Computed values

With DFT (LDA), we obtain for PSF3 in Pmn21 a ΔH_f of -2.1 eV/atom.
With GAM, we obtain for Co2AlGe in P4/mmm a net spin moment of 0.3 μ_B/atom.